Calculated properties

amorphous In-Ga-Zn oxide (In:Ga:Zn = 3:2:1), In atom (bonded to 5 O; 3.96 Å from the defect) at an O vacancy holding one H (charge -1; as H on metal; the missing O was bonded to 2 In, 1 Ga and 1 Zn; nearest metals Ga at 2.1 Å, In at 2.1 Å, Zn at 2.4 Å, In at 2.5 Å and In at 3.6 Å) by LAK on r2SCAN geometries (remark: such values missed their lab check, which had only other elements; a learned potential made the glass; metals trap two of the electrons, and in HSE06 such forms are almost never as stable as charge +1; includes a lasting rearrangement of the glass) → C_Q(¹¹⁵In) 235 MHz
alpha-quartz O$_{2}$Si [P3$_{2}$21], $\mathrm{C_{Si}}$-$\mathrm{O_{i}}$, charge 0, C1 symmetry by PBEsol at r2SCAN's lattice → mean C–O distance (defect C to 4 O neighbours) 1.390 Å, O–C bond length (4th shortest at the defect) 1.409 Å
the gas-phase ion-pair formation e⁻ + SiCl2(PH3) → SiCl(PH3)⁺ + Cl⁻ + e⁻ by CCSD(T)//ωB97X-D3(BJ) (remark: not checked against measurements) → thermodynamic energy threshold E$_{thr}$ at 0 K 7.17 eV
amorphous HfO$_{2}$ with 6.7 OH per 100 Å² of surface, reaction [C2H3O2]* + HfCp2Me2 → Me* + [C2H3O2]Hf(C5H5)2Me* (HfCp2Me2 = bis(cyclopentadienyl)dimethylhafnium) at a full inhibitor layer of acetic acid (bound by AcOH + OH* → C2H3O2* + H2O; 6.7 per nm²), less one molecule per cell,, 1.19 nm² cell by r2SCAN+rVV10 (remark: an unconfirmed saddle; one patch of a glass that a learned potential made) → Bader charge on the reacting O atom in the transition state -1.30 e, Bader charge on the reacting C atom in the transition state -0.46 e
HfZrO4 [Pc], F on O's site next to a vacancy of Zr, an ordered alloy, in its lowest form at each charge by r2SCAN (remark: not checked against measurements) → lowest eigenvalue of the elastic dipole tensor in charge state -1, with the Fermi level at the VBM (positive for lattice expansion) -3.3 eV, middle of the three eigenvalues of the elastic dipole P, charge state q = -1, Fermi level pinned at the VBM, P > 0 for expansion 6.8 eV, highest principal component of the elastic dipole tensor, P$_{max}$ (charge state -1, Fermi level at the valence band maximum, positive for expansion of the host) 14.8 eV
non-crystalline In–Ga–Zn oxide with [In]:[Ga]:[Zn] = 4:1:1, In atom (bonded to 5 O; 3.87 Å from the defect) at interstitial H (charge -1; as H on metal; nearest metals Zn at 1.6 Å, In at 1.8 Å, In at 3.0 Å, Ga at 3.2 Å and In at 3.2 Å) by r2SCAN (remark: such values missed their lab check, which had only other elements; a learned potential made the glass; usually not the lowest form at this charge) → C_Q(¹¹⁵In) -208 MHz, quadrupolar asymmetry parameter η$_{Q}$ 0.74
SiCl$_{2}$F$_{2}$(a) → SiCl$_{2}$F(a) + F(a) on the Si-terminated (111) face of CoSi$_{2}$ by RPBE//rev-vdW-DF2 → E$_{TS}$ relative to the gas-phase reactant 1.53 eV
H at the Σ7(321)[$\bar{1}$11] symmetric tilt GB in bcc Mo, 1.08 solute atoms per nm² by RPBE (remark: the same calculation in r2SCAN missed its lab check) → min. E$_{seg}$, E(most stable segregation site) − E(most stable site in bulk Mo) -0.76 eV